Calculated properties

[optB86b-vdW] Sc2GeSe4 (R-3m): calculated band gap = 0.0 eV
[r²SCAN] YSc2In2N5 (Cm), +3% biaxial strain in the (001) plane (remark: without LO-TO splitting): highest zone-center phonon frequency = 615 cm-1